Computed values

an optimally tuned hybrid (PBE-based, with a spin-orbit correction) predicts that vacancy-ordered double perovskite Cs2PtBr6 has a computed direct–fundamental bandgap difference (optimally tuned hybrid functional) of 0.11 eV.